DFT results

Calculations on Zr on Si's site next to interstitial Cu in alpha-quartz SiO2 (P3221) (charge 0, spin 1/2, about C1 symmetry, nucleus: Zr with 4 O at 1.93 to 2.00 Å and 1 Cu at 2.61 Å, part of the defect, 2.61 Å from the atom with the most spin) with HSE06 (remark: hardly checked against measurements for such a metal; this charge is never the stable one; the isotropic part lacks core polarization) yield a ⁹¹Zr anisotropic hyperfine coupling constant b (A∥ = a + 2b) of -11.4 MHz.
Calculations on MgZnO2, Pmc2₁ phase, with 6.25% of Mg replaced by Ga (1.3 × 10^21 cm^-3) (neutral dopants arranged periodically in an ordered alloy, fixed undoped r2SCAN cell, without spin-orbit interaction) with HSE06 on r²SCAN geometries (remark: not checked against measurements) yield a Fermi level position above the conduction band edge of the undoped host in the rigid-band approximation (RBA) at the same electron count of 1.103 eV and a rigid-band DOS at E_F of the host at the same n-type carrier concentration of 2.2e+21 per eV per cm³.
With PBEsol on HSE06 geometries, we obtain for gallium-site manganese paired with interstitial beryllium in wurtzite gallium nitride (charge +2, spin 2, about Cs symmetry, nucleus: Ga with 4 N at 1.93 to 1.97 Å, 3.2 Å from the atom with the most spin, mean of 2 alike) (remark: the isotropic part lacks core polarization) an A_iso(⁶⁹Ga) of 20.5 MHz and an axial hyperfine coupling constant b of ⁶⁹Ga (with A∥ = a + 2b) of 1.50 MHz.
With r2SCAN, we obtain for ordered Sb-for-P substitution (1 per 8 P sites) in InP (indium phosphide) (F-43m) (F-43m In8P7Sb cell, zero net charge, (111)[11-2] shear deformation with all other strains free to relax) a true stress in shear at 35% strain of 3.78 GPa.
With LAK on r²SCAN geometries, we obtain for an O atom (bonded to 1 Ga and 3 Zn; 3.42 Å from the defect) at an O vacancy with one H 4.0 Å away (charge -1; as H on metal; the missing O was bonded to 1 Ga and 2 Zn; the metals nearest to the vacant site are Zn at 1.4 Å, Zn at 1.7 Å, Ga at 2.1 Å, Ga at 3.1 Å and Zn at 3.2 Å) in amorphous Ga-Zn-O with Ga:Zn = 1:2 (remark: such values missed their lab check; a learned potential made the glass; metals trap two of the electrons, and in HSE06 such forms are almost never as stable as charge +1) a ¹⁷O QCC (C_Q) of -3.62 MHz.
Calculations on aluminum-site mercury in sapphire (alumina) (M_tot = 2 μ_B at q = +1, M_tot = 1 μ_B at q = 0) with HSE06 (remark: such energies were too low in their lab check) yield a vertical photoluminescence energy for electron capture at charge +1 of 5.48 eV, a vertical absorption energy for exciting an electron from the defect at charge 0 to the conduction band of 7.49 eV, a vertical emission energy for radiative hole capture at charge state 0 of 0.63 eV and a vertical valence-band-to-defect transition energy, initial charge +1 of 2.63 eV.
Calculations on Mo at the (221)[1-10] Σ9 STGB of fcc Ir (substitutional at Ir site, 4.51 solute atoms/nm²) with LAK + Landauer transport (remark: the same calculation in r2SCAN missed its lab check on pure metals' clean boundaries; may not be converged) yield an added area-specific resistance vs. the undoped boundary of 0.249 fΩ m², a RA of 0.923 fΩ m², a 1 − T̄ (T̄ = mean electron transmission probability) of 64.0 % and a Landauer conductance per unit area of 0.6934 ×10¹⁵ S/m².
Calculations on the etch step SOCl2(g) → Cl (on 1 Sn) + SOCl (on 1 O and 1 Sn) (SOCl2 breaking its S-Cl bond) on clean rutile SnO2(110) surface (1.29 nm² slab model) with r²SCAN+rVV10 (remark: sensitive to the slab's thickness; charges from the smooth valence density) yield a net Bader charge on the atoms originating from the gas, with the products adsorbed of 0.10 e.
Calculations on W on Hf's site in HfO2 (Pca21) (charge -2, spin 1, about C1 symmetry, nucleus: Hf with 8 O at 2.03 to 2.76 Å, 3.7 Å from the atom with the most spin) with r²SCAN on HSE06 geometries (remark: this charge is never the stable one; the electron may be partly the host's own) yield a local spin population from Voronoi analysis of 0.009 electrons.
With HSE06 on r²SCAN geometries, we obtain for an O atom (bonded to 2 In and 1 Ga; 3.26 Å from the defect) at an O vacancy holding one H (charge -1; as H on metal; the missing O was bonded to 2 In and 2 Ga; nearest metals In at 1.9 Å, Ga at 1.9 Å, Ga at 2.1 Å, In at 2.6 Å and Ga at 3.5 Å) in amorphous In-Ga-O with In:Ga = 2:1 (remark: such values missed their lab check; a learned potential made the glass; metals trap two of the electrons, and in HSE06 such forms are almost never as stable as charge +1) a ¹⁷O QCC (C_Q) of 5.90 MHz.
Calculations on the Al_W-O_i pair in W (tungsten) (Im-3m) (108-site cell, 1.76 Å separation, no common host neighbours, O with 5 W neighbours) with r2SCAN yield a shortest O-W interatomic distance of 2.00 angstrom.
With r2SCAN, we obtain for interstitial bromine in RuSi (ruthenium monosilicide) (Pm-3m) (at 1 bar Br2, assuming no compound formation) (remark: not checked against measurements; the small cell strains the interstitial, raising its energy) a log₁₀ solubility of Br (Br/host atomic ratio) at 100 °C of -152.2, a log₁₀ solubility of Br (Br/host atomic ratio) at 400 °C of -86.3 and a log₁₀ solubility of Br (Br/host atomic ratio) at 800 °C of -55.5.
With r²SCAN + Boltzmann transport, we obtain for YCoSi2 (Cmcm) (remark: this method missed its lab check) an electron mean free path λ along a at 295 K, from the ρλ product and the phonon-limited resistivity of 5.47 nm, an electron mean free path in the b direction at 295 K, as the ρλ product over the electron-phonon resistivity of 4.55 nm, an EMFP at 295 K, ∥ c (ρλ product / phonon-limited resistivity) of 5.56 nm, a current-weighted electron MFP along a at 295 K of 6.10 nm, a current-weighted average electronic mean free path in the b direction at 295 K of 4.68 nm and a c-axis electron mean free path at 295 K (current-weighted average) of 6.00 nm.
With PBEsol on HSE06 geometries, we obtain for zirconium-site niobium paired with a vacancy on the oxygen sublattice in m-zirconia (charge -2, spin 1/2, on the O site with 4 Zr at a mean 2.21 Å, about C1 symmetry, nucleus: Zr with 7 O at 2.05 to 2.28 Å, 3.47 Å from the atom with the most spin) (remark: hardly checked against measurements for such a metal; the isotropic part lacks core polarization) a ⁹¹Zr anisotropic hyperfine coupling constant b (A∥ = a + 2b) of 0.51 MHz.
With LAK + Landauer transport, we obtain for tantalum on the Ni sublattice at the Σ3 (111)[1-10] symmetric tilt grain boundary in NiAl with the CsCl structure (1.76 solute atoms/nm²) (remark: the same calculation in r2SCAN missed its lab check on pure metals' clean boundaries; may not be converged) an added area-specific resistance vs. the undoped boundary of 0.764 fΩ m², a RA of 1.48 fΩ m², a 1 − T̄ (T̄ = mean electron transmission probability) of 61.5 % and a Landauer conductance per unit area of 0.4148 ×10¹⁵ S/m².
With r²SCAN+rVV10 on rescaled rev-vdW-DF2 geometries, we obtain for Pt_Si in tetragonal MoSi2(110) (Mo/Si termination, site depth 4.5 Å) (remark: the same calculation in rev-vdW-DF2 missed its lab check on pure metals) a reaction energy ΔE for host + Pt(s) → Pt-substituted host + Si(s) of 2.52 eV.